DFT results

an independent-particle absorption spectrum (r2SCAN+rVV10, shifted to HSE06's gap) run on Ba4AcSbTe4 in I4/mmm finished: birefringence at 589 nm = 0.045, refractive index at 589 nm = 2.82, calculated height of the onset of absorption above the band gap = 0.01 eV
r2SCAN run on Li4CeSi2 in No. 166, temperature: 300, doping: 20 finished: conductivity mass with 10²⁰ electrons per cm³ at 300 K = 18.39 mₑ, complexity factor with 10²⁰ electrons per cm³ at 300 K = 0.5, peak power factor with electrons at 300 K for 10 fs along the best axis = 7.6 μW/(cm K²), conductivity mass with 10²⁰ holes per cm³ at 300 K = 1.38 mₑ, complexity factor with 10²⁰ holes per cm³ at 300 K = 3.3, peak power factor with holes at 300 K for 10 fs along the best axis = 24.5 μW/(cm K²)
r2SCAN with the coupling to phonons run on YCH in No. 12 finished: Sommerfeld coefficient γ in r2SCAN = 2.22 mJ/(mol K²)
r2SCAN run on K2CoInH6 in Fm-3m finished: electron effective mass = 0.43 electron masses
r2SCAN run on C15 ThMg2 finished: magnetic moment = 0.0 μB per atom
r2SCAN+rVV10 run on RbTlBaCr2O8 in No. 160 finished: volume = 16 Å³ per atom
r2SCAN run on RbMoB3O8 in No. 1 finished: volume = 15 Å³ per atom
r2SCAN run on Lu4RuOs in No. 65 finished: formation energy = -0.4 eV per atom
HSE06 run on Rb2SeBr2Cl4 in No. 139 finished: calculated least direct gap = 3.07 eV
r2SCAN run on YTc2Si2 in No. 139 (remark: the magnetic order is undecided) finished: largest atomic moment = 0.18 μB, magnetisation = 0.06 T, size of the spin polarisation at Fermi level = 23 %, lead of parallel spins over the best other order = 2 meV per magnetic atom
Boltzmann equation in PET-MAD, on a structure that the potential relaxed and DFT didn't run on SrICl in No. 62, temperature: 300 finished: mean lattice thermal conductivity at 300 K by the Boltzmann equation in a learned potential = 0.94 W/(m K), lattice thermal conductivity in its best direction at 300 K by the Boltzmann equation in a learned potential = 1.05 W/(m K), lattice thermal conductivity in its worst direction at 300 K by the Boltzmann equation in a learned potential = 0.87 W/(m K), ratio of the best direction's lattice thermal conductivity to the worst's at 300 K by the Boltzmann equation in a learned potential = 1.21, mean lattice thermal conductivity with one isotope of each element at 300 K by the Boltzmann equation in a learned potential = 0.94 W/(m K), mean width of the phonons, as a share of their frequency, at 300 K by the Boltzmann equation in a learned potential = 4.0 %
r2SCAN's bands with HSE06's correction to the gap (with spin-orbit coupling) run on defect chalcopyrite zinc gallium sulfide, temperature: 300, carriers: holes, doping: 19 finished: calculated band gap with spin-orbit coupling = 3.48 eV
r2SCAN with independent particles and HSE06's gap, where absorption reaches 1 per μm run on Hg2Sb4O5Br4 in No. 14 (remark: by direct transitions alone, 0.15 eV above the indirect gap) finished: photon energy at which absorption reaches 1 per μm = 3.49 eV
the Bethe-Salpeter equation (on r2SCAN's bands) run on Hg2Zn2(SO4)3 in Cc finished: binding energy of the lowest singlet exciton by the Bethe-Salpeter equation = 1.017 eV, height of the first bright exciton above the lowest singlet = 0.000 meV, separation of the lowest singlet from the first that isn't dark = 0.000 meV, total oscillator strength of the first bright exciton = 1.37 per nm³, best-polarised oscillator strength of the first bright exciton = 4.1 per nm³, height of the lowest singlet exciton above the lowest triplet = 910.1 meV
an optimally tuned hybrid (PBE-based, with a spin-orbit correction) run on Rb2MgCdI6 in Fm-3m finished: calculated excess of the least direct gap over the band gap, by the optimally tuned hybrid = 0.00 eV
HSE06 run on RbCl5 in No. 194 finished: calculated least direct gap = 2.77 eV
r2SCAN, for the best-conducting or the mean polarisation run on CaGaAl in No. 62, wavelength: 260, thickness: 10 (remark: above a zero of ε1 at 0.74 eV that is too damped to count) finished: energy of the lowest plasmon for the best-conducting or the mean polarisation = 13.20 eV
r2SCAN, from the optical spectrum run on WI2F6 in No. 69 finished: plasma energy of the free electrons = 4.62 eV
r2SCAN run on La3MgAlS7 in No. 173 finished: reflectance at 58.4 nm by TDDFT = 5.3 %, reflectance at 30.4 nm by TDDFT = 0.58 %, depth of absorption at 58.4 nm by TDDFT = 13.0 nm, depth of absorption at 30.4 nm by TDDFT = 83.0 nm, depth of absorption at 30.4 nm over that at 58.4 nm = 6.4
r2SCAN+rVV10 run on buckhornite (Pb2BiAuTe2S3) finished: formation energy = -0.4 eV per atom
r2SCAN run on lutetium tetraboride in No. 127 finished: volume = 10 Å³ per atom
time-dependent r2SCAN run on orthorhombic polyethylene (polythene) finished: main peak of electron energy loss by TDDFT = 21.1 eV
r2SCAN run on LiAl(CN2)2 in No. 10 finished: electronic permittivity = 3.57
r2SCAN+rVV10 run on TlSnS in No. 164 finished: exfoliation energy = 26.0 meV/Å²
r2SCAN run on NbSe2Br2 in No. 12 finished: density-of-states mass of the electrons = 4.86 mₑ, electron mass in the lightest direction = 0.27 mₑ, electron mass in the heaviest direction = 7.71 mₑ, electrons' distance to the next band at their edge = 1.00 eV, density-of-states mass of the holes = 3.30 mₑ, hole mass in the lightest direction = 0.91 mₑ
a learned potential, harmonic, on a structure that the potential relaxed and DFT didn't run on MgHfGe in No. 62, element: Ge finished: lowest optical phonon at Γ (negative if imaginary) by a learned potential = 89 cm⁻¹, highest phonon at Γ without the LO shift by a learned potential = 332 cm⁻¹, lowest phonon among the waves that double the cell (negative if imaginary) by a learned potential = 52 cm⁻¹, most imaginary phonon (negative, or 0 if there is none) by a learned potential = 0 cm⁻¹, top of the phonon spectrum by a learned potential = 335 cm⁻¹, mean phonon frequency by a learned potential = 183 cm⁻¹
HSE06 run on Cu3Ga3Se4Br4 in No. 23 finished: calculated least direct gap = 2.04 eV
HSE06 run on AgMgScBr6 in No. 149 finished: calculated band gap = 3.7 eV
r2SCAN run on CaHfO3 in R3c finished: formation energy = -3.6 eV per atom; vs experiment: CaHfO3 (Pnma): formation enthalpy = -425.1 kcal/mol (298 K)
DD-r2SCANH with spin-orbit coupling run on cubic cesium lead trichloride finished: calculated band gap = 2.3 eV
optB88-vdW run on WMo2Te6 in R3m finished: density = 8.01 g/cm³
r2SCAN run on RbK2TbCl6 in No. 146 (remark: 4f levels left out) finished: calculated band gap = 6.0 eV